Simulation summary

Crystal	Case	Method	Remark	Lower limit of log10 of the uptake rate on Cl-terminated Si over that on SiO2 (400 °C)	Lower limit of log10 of the uptake rate on Cl-terminated Si over that on SiO2 (500 °C)	Lower limit of log10 of the uptake rate on Cl-terminated Si over that on SiO2 (600 °C)	Upper limit of log10 of the uptake rate on Cl-terminated Si over that on SiO2 (400 °C)	Upper limit of log10 of the uptake rate on Cl-terminated Si over that on SiO2 (500 °C)	Upper limit of log10 of the uptake rate on Cl-terminated Si over that on SiO2 (600 °C)
Cl-terminated Si(100)-(2×1) (one Cl per dimer atom) vs. a-SiO2 (4.1 OH/nm²)	initial uptake of SiH3Cl with no inhibitor, partial pressure of the precursor: 10 Pa	transition-state theory on ωB97M-V//r2SCAN+rVV10 (no better than guessing on published processes)	r2SCAN+rVV10 missed its lab check on sticking probabilities; first steps on ideal surfaces, not a film's selectivity; one patch of a glass that a learned potential made; the limits are for a further step that takes 1 s or no time; the slab has a lower form; this approach missed its lab check on selectivity	-20.3	-19.4	-18.7	-6.0	-5.2	-4.5